Computed values

We ran r2SCAN on rhombohedral NaGdO2 [R-3m, no. 166] and found that its largest atomic moment is 6.86 μB, its magnetisation is 0.00 T and its lead of parallel spins over the best other order is -5 meV per magnetic atom.